Calculated properties

Experimentally, unstrained PtS2 (CdI2 type (C6), P-3m1) has a = 3.55, c = 5.03 Å. Experimentally, unstrained PtS2 (P-3m1) has a density of 7.66 g/cm³ (298 K). PBE+D3(BJ) gives platinum sulfide (PtS₂) (P3̄m1, #164) (+1% (0001) biaxial strain) a lattice constant a of 3.615 Å, a lattice constant c of 4.597 Å, a density of 8.275 g/cm³, a mean distance to the nearest neighbour of 2.400 Å, a shortest distance from Pt to its first shell of neighbours of 2.400 Å and a longest distance from Pt to its first shell of neighbours of 2.400 Å. Measurements on SnO2 (cassiterite, P42/mnm) find a density of 6.99 g/cm³ (pure material). DFT (PBEsol) gives anatase-type SnO₂ (I4₁/amd, #141) a lattice constant a of 4.015 Å, a lattice constant c of 10.26 Å, a density of 6.051 g/cm³, a mean distance to the nearest neighbour of 2.065 Å, a shortest distance from O to its first shell of neighbours of 2.065 Å and a longest distance from O to its first shell of neighbours of 2.083 Å. Experiment gives unstrained CuGa2 (tetragonal, P4/mmm) a = 2.83, c = 5.84 Å (cell with 3 atoms). DFT (PBEsol) predicts that θ-CuGa₂ (-0.75% (001) biaxial strain) has a lattice constant a of 2.788 Å, a lattice constant c of 5.752 Å, a density of 7.540 g/cm³, a mean distance to the nearest neighbour of 2.505 Å, a shortest distance from Ga to its first shell of neighbours of 2.477 Å and a longest distance from Ga to its first shell of neighbours of 2.788 Å. DFT (PBE) gives a nanosheet of tin oxide (SnO) a lattice constant a of 3.857 Å, a mean distance to the nearest neighbour of 2.256 Å and a height between the outermost atoms of 2.342 Å. DFT (r2SCAN) predicts that CaHf2O5 (Cmcm) (-0.75% biaxial strain in the (001) plane) has a lattice constant a of 3.913 Å, a lattice constant b of 10.62 Å, a lattice constant c of 10.98 Å, a density of 6.946 g/cm³, a mean distance to the nearest neighbour of 2.038 Å and a shortest distance from Hf to its first shell of neighbours of 1.961 Å. DFT (r2SCAN) gives Li₄Co₃OF₈ (Cm, #8) (-2% (100) biaxial strain) a lattice constant a of 9.733 Å, a lattice constant b of 2.764 Å, a lattice constant c of 11.06 Å, a density of 4.238 g/cm³, a mean distance to the nearest neighbour of 1.971 Å and a shortest distance from F to its first shell of neighbours of 1.918 Å. DFT (PBEsol) predicts that Pt4GeSi3 (Pm) (+2% uniaxial strain along [100]) has a lattice constant a of 5.742 Å, a lattice constant b of 3.596 Å, a lattice constant c of 5.933 Å, a density of 12.70 g/cm³, a mean distance to the nearest neighbour of 2.437 Å and a shortest distance from Ge to its first shell of neighbours of 2.509 Å. DFT (PBEsol) predicts that AgAu2 (Immm) has a lattice constant a of 2.854 Å, a lattice constant b of 4.097 Å, a lattice constant c of 8.643 Å, a density of 16.49 g/cm³, a mean distance to the nearest neighbour of 2.854 Å and a shortest distance from Au to its first shell of neighbours of 2.854 Å. DFT (PBEsol) predicts that CdHgSSe (R3m, #160) has a lattice constant a of 4.234 Å, a lattice constant c of 20.70 Å, a density of 6.574 g/cm³ and a mean distance to the nearest neighbour of 2.555 Å. DFT (PBE) predicts that GeSiO₄ (F4̄3m, #216) has a lattice constant a of 7.731 Å, a density of 2.368 g/cm³ and a mean distance to the nearest neighbour of 1.636 Å. DFT (PBEsol) predicts that scandium copper indium oxide (ScCu₂InO₄) (P3̄m1, #164) (-1% (0001) biaxial strain) has a lattice constant a of 3.220 Å, a lattice constant c of 11.48 Å, a density of 5.652 g/cm³, a mean distance to the nearest neighbour of 1.894 Å, a shortest distance from Sc to its first shell of neighbours of 2.112 Å and a longest distance from Sc to its first shell of neighbours of 2.112 Å. In the lab, Ti2Ni (Fd-3m) shows a = 11.301 Å. DFT (PBEsol) predicts that Ti2Ni (Fd-3m) has a lattice constant a of 11.14 Å, a density of 5.931 g/cm³, a mean distance to the nearest neighbour of 2.504 Å, a shortest distance from Ti to its first shell of neighbours of 2.448 Å and a longest distance from Ti to its first shell of neighbours of 2.955 Å.